{"formula": "monoclinic Cd1 F6 Tl2 Zn1", "sg": "#13", "xc": "r²SCAN+rVV10", "magnetic moment [μB/atom]": 0.00}
{"formula": "orthorhombic Ba1 O2 Pt1", "sg": "#62", "xc": "HSE06", "theoretical bandgap [eV]": 3.10}